DFT results

Within PBEsol, monoclinic HfZrTa<sub>4</sub>Mo<sub>2</sub>C<sub>6</sub> [Pm, No. 6] ((010)-plane biaxial strain: -0.75%) is found to have an atomic volume of 12.1 Å^3/atom.
Within r2SCAN, trigonal CoNi<sub>2</sub>Al<sub>3</sub> [P-3m1, No. 164] is found to have a bulk modulus of 183 GPa.
Within r2SCAN, monoclinic ZnSbSe<sub>2</sub>I [C2/m, No. 12] (cell parameters taken from CdSbSe<sub>2</sub>I) is found to have a calculated minimum direct band gap of 1.571 eV.
hexagonal SnSSe [P6<sub>3</sub>mc, No. 186] was studied in r2SCAN+rVV10, where its atomic volume equals 24.8 Å^3/atom.
Within r2SCAN+rVV10, orthorhombic TaPt<sub>2</sub>Pd [Pmmn, No. 59] (remark: doubtful: it includes the strain energy of another functional's geometry) is found to have a formation energy per atom of -0.73 eV/atom.
Within LDA, monoclinic Ba<sub>2</sub>SrWO<sub>6</sub> [C2/m, No. 12] (biaxially strained by +2.25% in the (010) plane, cell otherwise fixed) is found to have a strain energy of 13.33 meV per atom and a mean in-plane stress σ<sub>∥</sub> (positive = tensile) of 5.833 GPa.
orthorhombic Ag<sub>2</sub>MgCl<sub>2</sub>Br<sub>2</sub> [Cmmm, No. 65] was studied in r2SCAN, where its bulk modulus equals 33 GPa.
Within PBEsol, monoclinic Na<sub>2</sub>CoNiO<sub>4</sub> [C2/m, No. 12] is found to have an average DOS within approximately ±0.2 eV of the Fermi level of 0.356 states/eV per atom, a degree of spin polarisation around E<sub>F</sub> of 98.81 % and a max. atomic spin moment m<sub>s</sub> of 0.813 Bohr magnetons.